Simulation summary

Formula; Symmetry; System; Functional; Remark; Result
ZnO; -; complex of indium replacing zinc and a vacant zinc site, charge +1, spin 1, about Cs symmetry, nucleus: O with 3 Zn at 2.00 to 2.02 Å, with the most spin, mean of 2 alike; DD-PBE0 on HSE06 geometries; -; "¹⁷O Fermi contact term -26.0 MHz; ¹⁷O dipolar hyperfine coupling T (A∥ = a_iso + 2T) -62.6 MHz; ¹⁷O quadrupole coupling constant -13.2 MHz; Voronoi atomic spin population ρ 0.855 electrons"
alpha-Al2O3; #167; complex of carbon replacing aluminum and interstitial hydrogen, charge -1, spin 1/2, about C1 symmetry, nucleus: O with 3 Al at 1.75 to 1.83 Å, 2.31 Å from the atom with the most spin; PBEsol on HSE06 geometries; this charge is never the stable one; "¹⁷O Fermi contact term -40.6 MHz; ¹⁷O dipolar hyperfine coupling T (A∥ = a_iso + 2T) -12.1 MHz; ¹⁷O quadrupole coupling constant 3.09 MHz; Voronoi atomic spin population ρ 0.074 electrons"
monoclinic Ga2O3; -; complex of fluorine replacing oxygen and a vacant gallium site, charge 0, spin 1, on the Ga site with 4 O at a mean 1.84 Å and the O site with 3 Ga at a mean 1.91 Å, about C1 symmetry, nucleus: O with 2 Ga at 1.98 Å, with the most spin; DD-PBE0 on HSE06 geometries; -; "¹⁷O Fermi contact term -23.4 MHz; ¹⁷O dipolar hyperfine coupling T (A∥ = a_iso + 2T) -68.1 MHz; ¹⁷O quadrupole coupling constant -14.9 MHz; Voronoi atomic spin population ρ 0.944 electrons"
quartz (SiO2); #154; interstitial copper, charge 0, spin 1/2, about C2 symmetry, nucleus: O with 2 Si at 1.60 to 1.64 Å, 3.56 Å from the atom with the most spin, mean of 2 alike; DD-PBE0 on HSE06 geometries; this charge is never the stable one; "¹⁷O Fermi contact term -10.1 MHz; ¹⁷O dipolar hyperfine coupling T (A∥ = a_iso + 2T) -1.71 MHz; ¹⁷O quadrupole coupling constant -5.56 MHz; Voronoi atomic spin population ρ 0.011 electrons"
Si2N2O; #36; copper replacing silicon, charge -1, spin 1, about C1 symmetry, nucleus: O with 1 Si at 1.59 Å and 1 Cu at 1.82 Å, 1.82 Å from the atom with the most spin; r2SCAN on HSE06 geometries; in a test radical the isotropic part was over 25% off the all-electron value; "¹⁷O Fermi contact term -25.7 MHz; ¹⁷O dipolar hyperfine coupling T (A∥ = a_iso + 2T) -6.80 MHz"
monoclinic HfO2; #14; cobalt replacing hafnium, charge +2, spin 3/2, about C1 symmetry, nucleus: O with 1 Co at 1.93 Å and 3 Hf at 2.22 to 2.67 Å, 1.93 Å from the atom with the most spin; PBEsol on HSE06 geometries; "a lower, rearranged state exists; the ground state is unsure; another electronic state than HSE06's"; "¹⁷O Fermi contact term -5.96 MHz; ¹⁷O dipolar hyperfine coupling T (A∥ = a_iso + 2T) -6.34 MHz; ¹⁷O quadrupole coupling constant -3.75 MHz; Voronoi atomic spin population ρ 0.200 electrons"
InGaZnO4; #10; vacant indium site, Ga and Zn ordered in rows, charge -2, spin 1/2, on the In site with 6 O at a mean 2.19 Å, about Cs symmetry, nucleus: O with 1 Zn at 2.02 Å and 2 In at 2.23 Å, with the most spin; DD-PBE0 on HSE06 geometries; -; "¹⁷O Fermi contact term -50.4 MHz; ¹⁷O dipolar hyperfine coupling T (A∥ = a_iso + 2T) -133 MHz; ¹⁷O quadrupole coupling constant -14.6 MHz; Voronoi atomic spin population ρ 0.925 electrons"
zircon-type HfSiO4; -; oxygen divacancy, charge -3, spin 1/2, about C1 symmetry, nucleus: O with 1 Si at 1.62 Å and 2 Hf at 2.17 to 2.36 Å, 3.7 Å from the atom with the most spin; PBEsol on HSE06 geometries; -; "¹⁷O Fermi contact term -12.0 MHz; ¹⁷O dipolar hyperfine coupling T (A∥ = a_iso + 2T) -1.57 MHz; Voronoi atomic spin population ρ 0.028 electrons"
rutile SnO2; P42/mnm; N on O's site next to interstitial H, charge +1, spin 1/2, about Cs symmetry, nucleus: O with 3 Sn at 2.06 to 2.07 Å, 2.93 Å from the atom with the most spin, mean of 2 alike; PBEsol on HSE06 geometries; a lower, rearranged state exists; "¹⁷O Fermi contact term -0.09 MHz; ¹⁷O dipolar hyperfine coupling T (A∥ = a_iso + 2T) -2.83 MHz; ¹⁷O quadrupole coupling constant 6.18 MHz; Voronoi atomic spin population ρ 0.014 electrons"
bixbyite In2O3; -; complex of a vacant indium site and interstitial hydrogen, charge -1, spin 1/2, on the In site with 6 O at a mean 2.19 Å, about C1 symmetry, nucleus: O with 1 H at 2.05 Å and 3 In at 2.14 to 2.15 Å, 2.98 Å from the atom with the most spin; HSE06; this charge is never the stable one; "¹⁷O Fermi contact term -4.49 MHz; ¹⁷O dipolar hyperfine coupling T (A∥ = a_iso + 2T) -4.55 MHz; ¹⁷O quadrupole coupling constant 2.72 MHz; quadrupolar asymmetry parameter η_Q 0.16; Voronoi atomic spin population ρ 0.024 electrons; PAW-sphere s spin population of the atom 0.001 electrons"
C-type Y2O3; -; vacant yttrium site, charge -2, spin 1/2, on the Y site with 6 O at a mean 2.28 Å, about C1 symmetry, nucleus: O with 4 Y at 2.26 to 2.33 Å, 2.79 Å from the atom with the most spin; r2SCAN on HSE06 geometries; "this charge is never the stable one; in a test radical the isotropic part was over 25% off the all-electron value"; "¹⁷O Fermi contact term -9.63 MHz; ¹⁷O dipolar hyperfine coupling T (A∥ = a_iso + 2T) -10.0 MHz"
HfZrO4; #7; magnesium replacing hafnium, polar orthorhombic phase, Hf and Zr in alternate (001) planes, charge -1, spin 1/2, about C1 symmetry, nucleus: O with 2 Hf at 2.03 to 2.21 Å and 1 Zr at 2.17 Å, 2.6 Å from the atom with the most spin; r2SCAN on HSE06 geometries; in a test radical the isotropic part was over 25% off the all-electron value; "¹⁷O Fermi contact term -17.7 MHz; ¹⁷O dipolar hyperfine coupling T (A∥ = a_iso + 2T) -15.3 MHz"